DFT results

ωB97M-V//r2SCAN+rVV10 gives the reaction [C6H5N]H* + HfCl4 → [C6H5N]HfCl3* + HCl at a full inhibitor layer of aniline (bound by aniline → C6H6N* + H*; 1.4 per nm²), less one molecule per cell, on dried amorphous SiO₂ with 1.4 × 10¹⁴ free OH/cm² and strained, exposed surface Si (1.45 nm² surface unit cell) (remark: not checked against measurements; an unconfirmed saddle; one patch of a glass that a learned potential made; the slab has a lower form) a transition-state energy (relative to the separated reactants) of 0.40 eV and an activation barrier (from the adsorbed state) of 1.85 eV.